{"formula": "Zr3CdC", "sg": "Pm-3m", "xc": "PBEsol", "room-temperature resistivity [μΩ cm]": 32.7}
{"formula": "TiTaAgC", "sg": "R3m", "xc": "PBEsol", "remark": "doubtful", "room-temperature resistivity [μΩ cm]": 62.4}